NiAl (R-3m), C_i^{0} defect, 32-atom supercell by PBE => largest displacement of a host atom 0.106 angstrom
K2Sb2ZrS6 (P-3), Sb_i^{0} defect, 33-atom supercell by PBEsol => largest displacement of a host atom 0.223 angstrom
HfTe2 (P-3m1), neutral O interstitial, 27-atom cell by PBE+D3(BJ) => largest displacement of a host atom 0.820 angstrom
Ga2AlP2As (P3m1), Ga_i^{0} defect, 24-atom supercell by PBEsol => largest displacement of a host atom 0.184 angstrom
rhombohedral MoSe2, Mo_i^{0} defect, 36-atom supercell by rVV10 => largest displacement of a host atom 0.137 angstrom
In2GaAlO6 (P-6m2), neutral Al interstitial, 30-atom cell by LDA => largest displacement of a host atom 0.791 angstrom
ordered Ge0.5Si0.5O2 (P2_1/c), O_i^{0} defect, 36-atom supercell by PBEsol => largest displacement of a host atom 0.814 angstrom
Ti3NiSi4 (Pm), Ti_i^{0} defect, 32-atom supercell by PBEsol => largest displacement of a host atom 1.543 angstrom
Ge5Si (Imm2), Si_i^{0} defect, biaxial ε∥ = -0.75% on (001), 54 atoms/cell by PBEsol => largest displacement of a host atom 0.131 angstrom
Ta2BP (R-3m), neutral O interstitial, 28-atom cell by r2SCAN => largest displacement of a host atom 0.185 angstrom
GeSi2 (Imm2), H_i^{0} defect, 30-atom supercell by r2SCAN => largest displacement of a host atom 0.457 angstrom
BaCaTi2O6 (P4mm), V_O^{0} defect (site 3 of 4), 30-atom supercell by PBE => largest displacement of a host atom 0.363 angstrom
Ti2HfCN2 (P3m1), neutral B interstitial, 24-atom cell by r2SCAN => largest displacement of a host atom 0.519 angstrom
NiAs-type RhTe, N_i^{0} defect, 32-atom supercell by PBEsol => largest displacement of a host atom 0.518 angstrom
Si-I, H_i^{0} defect, 32-atom supercell by PBEsol => largest displacement of a host atom 0.435 angstrom
NbSi2 (P3_212), O_i^{0} defect, 27-atom supercell by PBEsol => largest displacement of a host atom 0.432 angstrom
ordered Ga0.5Al0.5As (P1), Ga_i^{0} defect, 36-atom supercell by PBEsol => largest displacement of a host atom 0.154 angstrom
ordered Ge0.5Si0.5C (P3m1), Si_i^{0} defect, 36-atom supercell by PBEsol => largest displacement of a host atom 0.198 angstrom
theta-TaN (P-6m2), N_i^{0} defect, 36-atom supercell by PBEsol => largest displacement of a host atom 0.683 angstrom
Fe6AlAsN2 (I-42m), Al_Fe^{0} defect (13-fold site), 40-atom supercell by PBE => largest displacement of a host atom 0.159 angstrom
alpha-Zr (P6_3/mmc), Zr_i^{0} defect, 36-atom supercell by PBE => largest displacement of a host atom 0.424 angstrom
Y2O3 (R-3c), neutral H interstitial, 30-atom cell by PBE => largest displacement of a host atom 0.093 angstrom
Ge2SbAlTe5 (P3m1), F_i^{0} defect, 36-atom supercell by rev-vdW-DF2 => largest displacement of a host atom 0.890 angstrom
HfZrTi2O8 (I-4), V_O^{0} defect (site 1 of 2), 24-atom supercell by PBEsol => largest displacement of a host atom 0.186 angstrom